Simulation summary

Within PBE+D3, In3Te4 (Fd-3m) is found to have a formation energy from the elements of -0.2 eV/atom.

In4B4As3P5 (Pmm2) was studied in PET-MAD-S 1.6 (machine-learned potential), where its formation energy from the elements equals 0.0 eV/atom.

Within DFT (LDA), Pt3S2Se4 (C2/m) (C2/m configuration, 50% heteroatomic pairs) (remark: doubtful: it includes the strain energy of another functional's geometry) is found to have a formation energy from the elements of -0.4 eV/atom.

Within rev-vdW-DF2, Cu2ClI (Amm2) is found to have a formation energy from the elements of -0.2 eV/atom.

ZrTaC2 (R-3m) was studied in PET-OMAD-S (machine-learned potential), where its formation energy from the elements equals -0.9 eV/atom.

Within PET-MAD-S 1.6 (machine-learned potential), In7GaTeSe7 (P3m1) (remark: doubtful: it includes the strain energy of another functional's geometry) is found to have a formation energy from the elements of -0.6 eV/atom.

ZrGe2 (Fddd) was studied in DFT-PBE (remark: doubtful: it includes the strain energy of another functional's geometry), where its formation energy from the elements equals -0.5 eV/atom.

LuFe4P12 (Im-3) was studied in PET-OMat-S (machine-learned potential), where its formation energy from the elements equals -0.6 eV/atom.

Within DFT-PBEsol, ordered Cd0.375Zn0.625S (P3m1) is found to have a formation energy from the elements of -0.7 eV/atom.

In5GaSbPAs4 (Pm) was studied in DFT (LDA) (remark: doubtful: it includes the strain energy of another functional's geometry), where its formation energy from the elements equals -0.1 eV/atom.

TiCrSb (P-62m) was studied in rev-vdW-DF2 (remark: doubtful: it includes the strain energy of another functional's geometry), where its formation energy from the elements equals -0.1 eV/atom.

Within PBE+D3(BJ), MgPbS2 (Pmmn) (remark: doubtful: it includes the strain energy of another functional's geometry) is found to have a formation energy from the elements of -1.1 eV/atom.